{"compound": "tetragonal AgCo2BO4", "space_group": "#121", "method": "HSE06", "remark": "not the ground state", "energy of formation [eV/atom]": -1.57}
{"compound": "rhombohedral YPdSi2", "space_group": "#166", "method": "RPA@r2SCAN", "energy of formation [eV/atom]": -0.74}
{"compound": "rhombohedral K2LiAs", "space_group": "#160", "method": "WC", "energy of formation [eV/atom]": -0.40}
{"compound": "tetragonal Pt5ZnSe", "space_group": "#123", "method": "LDA", "energy of formation [eV/atom]": -0.11}
{"compound": "monoclinic CoInO4", "space_group": "#14", "method": "PBEsol", "energy of formation [eV/atom]": -1.00}
{"compound": "rhombohedral ordered Sn0.5Ge0.2Si0.3", "space_group": "#160", "method": "OFR2", "energy of formation [eV/atom]": 0.17}
{"compound": "rhombohedral Au2Ag3", "space_group": "#166", "method": "LDA", "remark": "doubtful: it includes the strain energy of another functional's geometry", "energy of formation [eV/atom]": 0.00}
{"compound": "Cd2STe", "space_group": "I41/amd", "method": "PBEsol", "energy of formation [eV/atom]": -0.36}
{"compound": "hexagonal Nb3W3Ge2Si", "space_group": "#189", "method": "r2SCAN", "energy of formation [eV/atom]": -0.35}
{"compound": "Mg4TeS3", "space_group": "Cm", "method": "PBEsol", "energy of formation [eV/atom]": -1.24}
{"compound": "tetragonal Hf2ZrC3", "space_group": "#139", "method": "r2SCAN", "energy of formation [eV/atom]": -1.11}
{"compound": "hexagonal Au2GaAlO4", "space_group": "#187", "method": "r2SCAN", "energy of formation [eV/atom]": -1.70}